[PW6B95-D3(BJ)//ωB97X-D3(BJ)] product complex of the gas-phase ligand exchange Sb(N(CH3)2)3 + BH3 → SbH(N(CH3)2)2 + BH2N(CH3)2, S = 0 (remark: not checked against measurements): H − H(separated reactants) at 298 K = -221.5 kJ/mol